According to r2SCAN on r2SCAN+rVV10 geometries, a free-standing (011) film of 8 cation layers cut from polar orthorhombic (Pca21) Hf0.5Zr0.5O2 (polar axis c, Hf and Zr in alternate planes, with 1 × (O replaced by 2 Cl) on each face per 37 Å² cell, faces named by its polarization as cut) (remark: not checked against measurements; the film left that phase as it relaxed, and what it became depends on the search; rough, as the bare film leaves this phase) has a ΔE per O → 2 Cl exchange vs. the bare slab (HCl in, H₂O out, negative if favorable) of -1.578 eV.